compound	symmetry	experiment	method	result
V (vanadium metal)	Pm-3n	V (Im-3m): shear modulus = 46.4 GPa; V (bcc, Im-3m): Young's modulus = 131 GPa (average modulus)	DFT-PBEsol	mean density of states in a window of roughly ±0.2 eV centred on E_F 1.370 states/eV per atom; isotropic shear modulus μ (Hill approximation) 34.61 GPa; isotropic Young's modulus in the Voigt–Reuss–Hill (VRH) scheme 98.07 GPa; elastic constant C11 240.7 GPa; elastic constant C12 174.3 GPa; elastic constant C44 35.59 GPa
N1 V2 Zr1	P4/nmm	-	DFT-r2SCAN	mean density of states in a window of roughly ±0.2 eV centred on E_F 0.809 states/eV per atom